{"compound": "corundum-type Ga2O3", "method": "DFT (LDA)", "formation energy [eV/atom]": -2.13, "observed": "Ga2O3 (β, monoclinic, C2/m): formation enthalpy -1089.1 kJ/mol, or -2.2576 eV/atom"}